First-principles data

When a Zn atom (bonded to 4 O at 1.99 to 2.03 Å) in amorphous form of InGaZnO4 (pristine, quenched model 7) is calculated with r²SCAN (remark: such values missed their lab check; a learned potential made the glass), the quadrupole coupling C_Q of ⁶⁷Zn is -13.2 MHz and the field-gradient asymmetry η is 0.29.